Calculated properties

Task: estimate the HISS result for a Co_i center in monoclinic hafnia (net spin moment: 0 μB for charge -1, 1 μB for charge -2) (remark: a lower electronic state was found; one charge is never the lowest (negative U); such values missed their lab check).
Answer: E_opt (vertical), electron photoionization to the conduction band from charge -2 3.38 eV

Q: What does HSE06 give for the (As_Si + H_i) complex in alpha-quartz silicon dioxide (spin-polarized, total moment 1 μB at charge state -1 and 0 μB at charge state -2, not the lowest-energy structure but a metastable one at charge state -1) (remark: one charge is never the lowest (negative U); the pair isn't bound at some charges; such energies were too low in their lab check)?
A: The E_opt (vertical), electron photoionization to the conduction band from charge -2 is 3.35 eV and the classical (Franck-Condon) emission energy for radiative hole capture at charge -2 is 4.48 eV.

Q: What does HSE06 give for a F_i center in baddeleyite (zirconium dioxide) (spin-polarized, total moment 1 μB at charge state 0 and 0 μB at charge state -1, not the lowest-energy structure but a metastable one at charge state 0) (remark: the host also self-traps holes; such energies were too low in their lab check)?
A: The vertical photoionisation energy for hole release from charge state 0 is 2.86 eV.

Task: estimate the r2SCAN result for the (v_O + v_O) complex in IGZO (InGaZnO4) in P2/m (ordered-cation model, O site with local environment Ga×2, Zn×2, mean 1.99 Å, and O site with local environment Ga×2, Zn×2, mean 1.99 Å, N↑ − N↓ equivalent to 1 μB at q = +1 and 0 μB at q = 0, q = +1 not in its lowest-energy configuration but a metastable one) (remark: one charge is never the lowest (negative U); such energies were too low in their lab check).
Answer: E_opt (vertical), electron photoionization to the conduction band from charge 0 1.46 eV and classical (Franck-Condon) emission energy for radiative hole capture at charge 0 0.33 eV

Q: What does HSE06 give for an As_N center in beta-silicon nitride (3-fold Si-coordinated N site, mean distance 1.74 Å, total magnetic moment 1 μB for q = -1 and 0 μB for q = -2, metastable configuration for q = -2) (remark: one charge is never the lowest (negative U); such energies were too low in their lab check)?
A: The E_opt (vertical), electron photoionization to the conduction band from charge -2 is 2.58 eV and the classical (Franck-Condon) emission energy for radiative hole capture at charge -2 is 3.19 eV.

Task: estimate the DD-r2SCAN result for Ge on Ga's site next to interstitial H in wurtzite GaN in P63mc (net spin 0 μB at charge +2 and 1 μB at charge +1, in a metastable form at charge +2) (remark: one charge is never the lowest (negative U); the pair isn't bound at some charges; such values missed their lab check).
Answer: E_opt (vertical), electron photoionization to the conduction band from charge +1 2.59 eV and classical (Franck-Condon) emission energy for radiative hole capture at charge +1 1.11 eV